Within r2SCAN+D3(BJ)-ATM, monoclinic Mg2SnGe2O8 [C2/m, No. 12] (remark: doubtful: it includes the strain energy of another functional's geometry) is found to have an energy of mixing from Mg2Ge3O8 and Mg2Sn3O8 in the C2/m structure of 21.61 meV/atom.